| compound | case | theory | remark | result |
|---|---|---|---|---|
| amorphous oxide of In and Ga in the atomic ratio 1:1 | In atom (neighbours O at 2.05, 2.10, 2.17, 2.17 and 2.26 Å; nearest metal Ga at 3.27 Å; 2.71 Å from the defect) at interstitial H (charge +1; as a hydroxyl; nearest metals In at 2.7 Å, In at 2.7 Å, In at 2.9 Å, Ga at 2.9 Å and In at 3.0 Å) | LAK ΔSCF on r2SCAN geometries | not checked against measurements; a learned potential made the glass; without the cell's charged background, about 0.2 eV higher per unit of positive charge | ΔBE(In 3d) relative to the In mean in the defect-free film 0.41 eV |
| c-In₂O₃ | hafnium-on-indium substitution, charge +1, on the In site with 6 O at 2.13 to 2.23 Å, atom: In with 6 O at 2.17 to 2.24 Å, 3.4 Å from the defect | PBEsol ΔSCF on r2SCAN geometries | such values missed their lab check, which had only other elements | In 3d XPS chemical shift vs. the equivalent site in the defect-free crystal 0.43 eV; In 3d core-level shift with respect to the site-averaged pristine bulk value 0.39 eV |
| In-Ga-Zn oxide (amorphous, 3:1:2 metal atomic ratio) | In atom (neighbours O at 2.14, 2.17, 2.17, 2.21, 2.28 and 2.45 Å; nearest metal Zn at 3.16 Å), defect-free quenched configuration #2 | HSE06 ΔSCF on r2SCAN geometries | not checked against measurements; a learned potential made the glass | ΔBE(In 3d) relative to the In mean in the defect-free film 0.18 eV |
| low-density amorphous InGaZnO₄ (4.75 g/cm³) | In atom (with a share of the trapped electrons; neighbours O at 2.21, 2.24 and 2.26 Å; nearest metal Zn at 2.76 Å; 3.15 Å from the defect) at interstitial H (charge -1; as a hydroxyl; nearest metals In at 2.6 Å, Zn at 2.7 Å, In at 2.7 Å, Ga at 3.0 Å and Ga at 3.1 Å) | r2SCAN ΔSCF | not checked against measurements; a learned potential made the glass; metals trap two of the electrons, and in HSE06 such forms are almost never as stable as charge +1; without the cell's charged background, about 0.2 eV higher per unit of positive charge | ΔBE(In 3d) relative to the In mean in the defect-free film 0.01 eV |